1. Al2Si4O10(O2) (space group P-1): r²SCAN+rVV10 mass density 2.77 g/cm³, E_compound − E_competing phases 82 meV/atom, cohesive energy 6.29 eV per atom
2. CuAlI4 (space group P-42c): r²SCAN+rVV10 mass density 4.70 g/cm³, E_compound − E_competing phases -23 meV/atom, cohesive energy 2.86 eV per atom